DFT results

When Ag interstitial in a-Ta39Al14N47 (inserted into the largest voids, then relaxed, average over sites) is calculated with r2SCAN (remark: not checked against measurements; a learned potential made the glass), the solution energy (against bulk Ag) is 2.45 eV.

We ran RPBE on r²SCAN geometries on Ti interstitial in a-Pd80Si20 (inserted into the largest voids, then relaxed, average over sites) (remark: not checked against measurements; a learned potential made the glass) and found that its solution energy (against bulk Ti) is -1.10 eV.

We ran RPBE on r²SCAN geometries on the Sn_C defect in AlCTi2 (space group P63/mmc) (remark: not checked against measurements) and found that its solution energy (against bulk Sn and diamond) is 7.09 eV.

We ran optB86b-vdW on r²SCAN geometries on Sn on Si's site in RuSi (space group Pm-3m) (remark: not checked against measurements) and found that its solution energy (against bulk Sn and bulk Si) is 2.18 eV.

We ran RPBE on r²SCAN geometries on Ru on Si's site in RhSi (space group Pnma) (rich limits set by the pure elements or spontaneous vacancies, ignoring other compounds) (remark: not checked against measurements) and found that its solution energy (Rh-rich, Ru from bulk Ru) is 2.13 eV and its solution energy (Si-rich, Ru from bulk Ru) is 3.71 eV.

When one N2 molecule in amorphous-phase Al3O3N (lowest-energy site in one cell, centered 2.08 Å from the nearest atom of the pristine glass, shortest contact N–O 2.34 Å) is calculated with rev-vdW-DF2 on r²SCAN+rVV10 geometries (remark: not checked against measurements; a learned potential made the glass; for the intact gas, which may also react with the glass), the solution energy (from the free gas, negative if bound) is 1.85 eV.

When Co interstitial in a-Ge2As3Se5 (charge state -1, EF at midgap, averaged over the lowest-energy site of each cell) is calculated with r2SCAN (remark: not checked against measurements; a learned potential made the glass; the guest binds to a flaw of the glass in some cells), the solution energy (against bulk Co) is 0.31 eV and the solution energy (against a free Co atom) is -4.31 eV.

We ran r²SCAN+rVV10 on r²SCAN geometries on an interstitial iridium impurity in amorphous hydrogenated silicon-rich nitride (SiN:H, 13% H) (charge state -1, EF at midgap, averaged over the lowest-energy site of each cell) (remark: not checked against measurements; the glass is a bond-switching model) and found that its solution energy (against bulk Ir) is 0.04 eV and its solution energy (against a free Ir atom) is -7.53 eV.

We ran PBEsol on r²SCAN geometries on the Zr_Hf defect in HfN (hafnium(III) nitride) (space group Fm-3m) (rich limits from the elemental reference phases or the onset of spontaneous vacancy formation, neglecting secondary compound phases) (remark: not checked against measurements) and found that its solution energy (Hf-rich, Zr from bulk Zr) is -0.50 eV and its solution energy (N-rich, Zr from bulk Zr) is -2.40 eV.

We ran r2SCAN on the V_Pt–Br complex in PtAl2 (platinum dialuminide) (space group Fm-3m) (Br neighboring 8 Al, incl. Pt vacancy formation, μ_Br from HBr with H2 as product, μ_Pt from pure Pt) (remark: not checked against measurements) and found that its solution energy (without zero-point energy) is 3.08 eV and its solution energy (with zero-point energy) is 3.07 eV.

We ran PBEsol on rescaled r²SCAN geometries on the V_Co–S complex in CoSi (cobalt monosilicide) (space group P213) (vacancy creation plus S insertion beside 3 Co and 5 Si, H2S dissociating to supply S and give off H2, removed Co at the pure element's chemical potential) (remark: not checked against measurements) and found that its solution energy (without zero-point energy) is 4.90 eV and its solution energy (with zero-point energy from r2SCAN) is 4.82 eV.

We ran r2SCAN on low-density a-SiO2 with one extra Rh atom (charge state -1, EF at midgap, averaged over the lowest-energy site of each cell) (remark: not checked against measurements; the glass is a bond-switching model) and found that its solution energy (against bulk Rh) is 5.29 eV and its solution energy (against a free Rh atom) is -0.11 eV.

When the V_Ni–B complex in Ni2Si (dinickel silicide) (space group Pnma) (the lowest of the inequivalent Ni sites, B next to 8 Ni, one Si atom moved from its own site to a site of Ni, including the vacancy's formation, B taken from α-rhombohedral B, removed Ni referred to the pure element) is calculated with r2SCAN (remark: not checked against measurements), the solution energy (without zero-point energy) is 2.59 eV.

When Rh interstitial in a-GeSe2 (charge state +3, EF at midgap, averaged over the lowest-energy site of each cell) is calculated with HSE06 on r²SCAN geometries (remark: not checked against measurements; a learned potential made the glass; the guest binds to a flaw of the glass in some cells; the glass settled further in some cells), the solution energy (against a free Rh atom) is -2.61 eV.

When Ag interstitial in a-Pd80Si20 (inserted into the largest voids, then relaxed, average over sites) is calculated with RPBE on r²SCAN geometries (remark: not checked against measurements; a learned potential made the glass), the solution energy (against bulk Ag) is 0.76 eV and the solution energy at the easiest hop's saddle (against bulk Ag) is 1.58 eV.

When Os on N's site in TaN (space group P-62m) (rich limits set by the pure elements or spontaneous vacancies, ignoring other compounds) is calculated with PBEsol on r²SCAN geometries (remark: not checked against measurements; may not be converged with the cell's size), the solution energy (Ta-rich, Os from bulk Os) is 6.28 eV and the solution energy (N-rich, Os from bulk Os) is 8.97 eV.